DFT results

amorphous InGaZnO4 (cooled at 270 K/ps), Ga atom (neighbours O at 1.85, 1.87 and 1.92 Å; H at 1.57 Å; nearest metal Zn at 3.04 Å; 1.57 Å from the defect) at an O vacancy holding two H (charge +2; as one H on metal and a hydroxyl; the missing O was bonded to 2 In and 1 Ga; nearest metals Ga at 1.8 Å, In at 2.4 Å, Zn at 2.9 Å, In at 3.0 Å and In at 3.7 Å); HSE06 ΔSCF on r2SCAN geometries (remark: not checked against measurements; a learned potential made the glass; without the cell's charged background, about 0.2 eV higher per unit of positive charge); ΔE<sub>B</sub>(Ga 2p) with respect to the pristine-film Ga average: 0.19 eV